{"formula": "bare monoclinic ZrO2(-111)", "case": "F atom (bonded to S; one of 5 alike) of intact adsorbed SF6, coverage 0.75 per nm²", "xc": "PBEsol ΔSCF on r2SCAN+rVV10 geometries", "remark": "not checked against measurements; less sure, as electrons probably drifted into a level that the hole pulls down", "F 1s binding energy shift relative to F bonded to S in gas-phase SF₆ [eV]": -0.55}
{"formula": "bare monoclinic HfO2(-111)", "case": "F atom (bonded to C; one of 5 alike) of intact adsorbed hexafluoroacetylacetone (enol), coverage 0.76 per nm²", "xc": "PBEsol ΔSCF on r2SCAN+rVV10 geometries", "remark": "not checked against measurements; at best metastable, as a reacted form is lower", "ΔEB(F 1s) vs. F bonded to C in gas-phase Hhfac, mean of 5 alike atoms [eV]": -1.11}
{"formula": "hydroxylated α-Al₂O₃(0001) termination with 15.3 μ-OH/nm²", "case": "F atom (bonded to P) of intact adsorbed PF5, adsorbate coverage of 0.73 per nm²", "xc": "r2SCAN ΔSCF on r2SCAN+rVV10 geometries", "remark": "not checked against measurements; at best metastable, as a reacted form is lower; a bond of the surface opens", "F 1s core-electron binding-energy shift relative to molecular PF₅ in the gas phase, F bound to P, mean over 5 atoms [eV]": -3.94, "initial-state contribution to the F 1s core-level shift relative to F bonded to P in gaseous PF₅, a mean over 5 such atoms [eV]": -3.01, "final-state relaxation contribution to the F 1s core-level binding-energy shift vs. gaseous PF₅ (F bonded to P, mean over 5 such atoms) [eV]": -0.93}
{"formula": "clean MgO(100)", "case": "F atom (in F5W; bonded to W; one of 2 alike) of the adsorbed product of the step WF6 → WF5* + F*, adsorbate coverage of 0.71 per nm²", "xc": "r2SCAN ΔSCF on r2SCAN+rVV10 geometries", "remark": "not checked against measurements; the product may have lower forms", "F 1s binding energy shift relative to F bonded to W in gas-phase WF₆ [eV]": -4.48, "initial-state contribution to the fluorine 1s chemical shift from fluorine bonded to tungsten in WF₆ vapour [eV]": -3.50, "final-state term of ΔBE(F 1s) vs. gas-phase WF₆ (reference F bonded to W) [eV]": -0.98}
{"formula": "bare hexagonal La2O3(0001)", "case": "F atom (bonded to 2 La of the surface) of reacted F2 (split into 2 × F (on La)), coverage 0.83 per nm²", "xc": "r2SCAN ΔSCF on r2SCAN+rVV10 geometries", "remark": "not checked against measurements; other products may be lower; a little less sure, as it converged slowly", "F 1s binding energy shift relative to F bonded to F in gas-phase F₂ [eV]": -8.49, "F 1s final-state shift with respect to F bound to F in gas-phase F₂ [eV]": -3.05}